Simulation summary

At the PET-OMAD-S (machine-learned potential) level, Zn2Sb2O7 (space group C2/m, no. 12) (remark: without LO-TO splitting) shows a highest optical phonon frequency at Γ of 897 cm⁻¹.
At the PET-OMAD-S (machine-learned potential) level, Ge3Si6C (space group R3m) (remark: without LO-TO splitting) shows a highest optical phonon frequency at Γ of 727 cm⁻¹.
According to DFT-LDA, intermetallic PtAuBi2 (space group P-3m1, no. 164) (remark: without LO-TO splitting) has a highest optical phonon frequency at Γ of 167 cm⁻¹.
At the MACE-MPA-0 (machine-learned potential) level, intermetallic CrNi2Ga (space group P4/mmm, no. 123) (remark: without LO-TO splitting) shows a highest optical phonon frequency at Γ of 232 cm⁻¹.
According to SevenNet-0 (machine-learned potential), ZnNi5 (space group Cmmm) (remark: without LO-TO splitting) has a highest optical phonon frequency at Γ of 279 cm⁻¹.
At the HSE level, titanium indium nitride (Ti7InN2) (space group Fm-3m, no. 225) (remark: without LO-TO splitting) shows a highest optical phonon frequency at Γ of 614 cm⁻¹.
According to vdW-DF-C09, Sr2SiO4 (space group I4/mmm, no. 139) (remark: without LO-TO splitting) has a highest optical phonon frequency at Γ of 628 cm⁻¹.
At the EAM (force field) level, Ni3Pd (space group Imm2) (remark: without LO-TO splitting) shows a highest optical phonon frequency at Γ of 290 cm⁻¹.
According to EAM (force field), ZrCoCu4 (space group F-43m) (remark: without LO-TO splitting) has a highest optical phonon frequency at Γ of 407 cm⁻¹.
According to GFN1-xTB (tight binding), Pb5Se5Te (space group C2/m, no. 12) (remark: without LO-TO splitting) has a highest optical phonon frequency at Γ of 175 cm⁻¹.
At the DFT-LDA level, intermetallic Y3Tl (space group Pm-3m, no. 221) ((111) biaxial strain, ε = +1.5%) (remark: without LO-TO splitting) shows a highest optical phonon frequency at Γ of 176 cm⁻¹.
According to GGA-PBEsol, Mg2SnSiN4 (space group I-4) (-3% biaxial strain in the (001) plane) (remark: without LO-TO splitting) has a highest optical phonon frequency at Γ of 784 cm⁻¹.
According to SevenNet-0 (machine-learned potential), intermetallic Mn5Ru (space group Amm2, no. 38) (remark: without LO-TO splitting) has a highest optical phonon frequency at Γ of 304 cm⁻¹.
At the GGA-PBEsol level, lanthanum gallium oxide (La4Ga2O) (space group I4/mmm, no. 139) (remark: without LO-TO splitting) shows a highest optical phonon frequency at Γ of 375 cm⁻¹.
According to PET-OMat-S (machine-learned potential), intermetallic Hf2CoAl4 (space group Cm, no. 8) (remark: without LO-TO splitting) has a highest optical phonon frequency at Γ of 316 cm⁻¹.
At the rVV10 level, C12H16NiO2S8 (space group P-1, no. 2) (remark: without LO-TO splitting) shows a highest optical phonon frequency at Γ of 3043 cm⁻¹.